Simulation summary

AlGaInP3 in P3m1, uniaxial [0001] strain of +2.4% | DFT-PBE | hole effective mass (harmonic mean over directions): 0.247 m_e
CdCSe3 in R-3c | mBJ (remark: doubtful) | hole effective mass (harmonic mean over directions): 0.913 m_e
CdTe (cadmium telluride), P = 2 GPa | DFT-PBE | hole effective mass (harmonic mean over directions): 0.151 m_e; vs measured: CdTe (zincblende, F-43m) at ambient pressure: hole mass = 0.63 m_e (300 K)
C (carbon) in Fd-3m, (001)-plane biaxial strain: +1% | DFT-PBEsol | hole effective mass (harmonic mean over directions): 0.334 m_e | total energy per atom referenced to zero strain: 3.901 meV/atom | mean in-plane stress (negative in compression): 11.30 GPa; vs measured: unstrained C (diamond, Fd-3m): hole mass = 0.75 m_e (298 K)
ZnSiN2 in P3m1, +2% biaxial strain in the (10-10) plane, other dimensions held | DFT-PBE | hole effective mass (harmonic mean over directions): 0.477 m_e | total energy per atom referenced to zero strain: 10.07 meV/atom | mean in-plane stress (negative in compression): 7.232 GPa
ordered Mg0.5Zn0.5Se in P3m1, (0001)-plane biaxial strain: +1% | PBEsol+D3 | hole effective mass (harmonic mean over directions): 0.370 m_e | total energy per atom referenced to zero strain: 1.305 meV/atom | mean in-plane stress (negative in compression): 0.882 GPa
rutile germania in P4_2/mnm | DFT-PBE | hole effective mass (harmonic mean over directions): 1.339 m_e
Sc2AlN3 in I4/mmm, +4.5% uniaxial strain along [001] | TASK | hole effective mass (harmonic mean over directions): 0.197 m_e
antifluorite Rb2Te in Fm-3m | DFT-PBEsol (remark: doubtful) | hole effective mass (harmonic mean over directions): 2.164 m_e
BN (boron nitride) in F-43m, (111)-plane biaxial strain: +0.5% | non-SCC DFTB (tight binding) | hole effective mass (harmonic mean over directions): 0.639 m_e | total energy per atom referenced to zero strain: 0.707 meV/atom | mean in-plane stress (negative in compression): 3.523 GPa
AlB2N3 in I-4m2, +1.6% biaxial strain in the (001) plane, other dimensions held | MS2 | hole effective mass (harmonic mean over directions): 0.787 m_e | total energy per atom referenced to zero strain: 7.518 meV/atom | mean in-plane stress (negative in compression): 11.06 GPa
Y2O3 (yttria) in P-3m1, in the unit cell of La2O3 | DFT-PBE (remark: doubtful) | hole effective mass (harmonic mean over directions): 1.114 m_e
AlBP2 in P-4m2, P = 5 GPa | DFT-PBEsol | hole effective mass (harmonic mean over directions): 0.313 m_e
perovskite potassium magnesium trifluoride in Pm-3m | PW91 (remark: doubtful) | hole effective mass (harmonic mean over directions): 2.628 m_e
famatinite-type In0.25Ga0.75N | DFT (r2SCAN) | hole effective mass (harmonic mean over directions): 0.312 m_e
CuBr in P63mc, on the lattice of CuCl | DFT-PBEsol | hole effective mass (harmonic mean over directions): 0.463 m_e; vs measured: unstrained CuBr (F-43m): hole mass = 1.4 m_e (weighted average)